DFT results

At the DFT-PBEsol level, rhombohedral Ni2CoGaO6 (R3, No. 146) ((0001)-plane biaxial strain: +3%, cell clamped out of plane) (remark: doubtful: the gap is so narrow that the bands may be crossed or inverted) shows a calculated band gap of 0.13 eV. Experiment gives Bi2S3 (Pnma) a band gap of 1.3 eV (orthorhombic). At the HSE06+D3(BJ) level, orthorhombic bismuth sulfide shows a calculated band gap of 2.04 eV. At the hybrid DFT (HSE06) level, orthorhombic NbCr2InB4 (Pmmm, No. 47) shows a calculated band gap of 0.00 eV. At the hybrid DFT (HSE06) level, tetragonal MgCdZnPbS4 (I-4, No. 82) (in the unit cell of MgCdZnHgS4) shows a calculated band gap of 2.13 eV. At the DFT-PBEsol level, orthorhombic BeAg2SnTe4 (Fmm2, No. 42) shows a calculated band gap of 0.00 eV. According to r²SCAN0, triclinic C9H8BrNO (P-1, No. 2) (at a pressure of 8 GPa) has a calculated band gap of 4.65 eV. At the HSE12s level, monoclinic PdAl2F8 (C2/m, No. 12) (remark: doubtful: a missing or small moment may come from starting with too little spin, or none) shows a calculated band gap of 3.02 eV. Experiment gives RbF (Fm-3m) a band gap of 10.4 eV. According to HSE06@PBE, B1 rubidium fluoride has a calculated band gap of 7.80 eV. According to hybrid DFT (HSE06), monoclinic MgCdHg4Zn2Te8 (Cm, No. 8) has a calculated band gap of 0.74 eV. According to HISS, tetragonal Ta2MnPt9 (P4/mmm, No. 123) (in the unit cell of Zr2MnPt9) has a calculated band gap of 0.00 eV. According to SOGGA, orthorhombic Hf4Ag3PdCu4 (Fmm2, No. 42) has a calculated band gap of 0.00 eV. At the MVS level, monoclinic C20H12I2N4O4 (Cc, No. 9) shows a calculated band gap of 1.38 eV. At the HSE12 level, Sc4Mn2Fe2Si3Ge (Pm) (+1.5% biaxial strain in the (010) plane) shows a calculated band gap of 0.00 eV. According to MS1, triclinic C12H8N2Te4 (P-1, No. 2) (at a pressure of 1 GPa) has a calculated band gap of 0.00 eV. According to hybrid DFT (HSE06), cubic Li2BeSn (F-43m, No. 216) (remark: doubtful) has a calculated band gap of 0.36 eV. At the DFT-PBEsol level, monoclinic In7GaAs4P4 (Pm, No. 6) (remark: doubtful: the gap is so narrow that the bands may be crossed or inverted) shows a calculated band gap of 0.02 eV. According to hybrid DFT (HSE06), monoclinic NiPtGe2 (P21/m, No. 11) has a calculated band gap of 0.00 eV. According to OFR2, trigonal TiV5 (P-3m1, No. 164) has a calculated band gap of 0.00 eV. According to hybrid DFT (HSE06), orthorhombic Sc5Ir6Al (Immm, No. 71) has a calculated band gap of 0.00 eV. At the hybrid DFT (HSE06) level, orthorhombic MgV2S4 (Pnnm, No. 58) shows a calculated band gap of 0.98 eV. At the HSE06+D3(BJ) level, trigonal Ca2Al2S2Se3 (P-3m1, No. 164) shows a calculated band gap of 2.15 eV. At the HSE06+D3(BJ) level, trigonal TaWZr2S8 (P3m1, No. 156) shows a calculated band gap of 0.00 eV. According to hybrid DFT (HSE06), Ba2N6BrCl (Pm) has a calculated band gap of 5.37 eV. In the lab, HgCl2 (Pnma) shows a band gap of 4.4 eV. At the HSE06+D3 level, cubic HgCl2 (mercuric chloride) (Fm-3m, No. 225) shows a calculated band gap of 1.12 eV.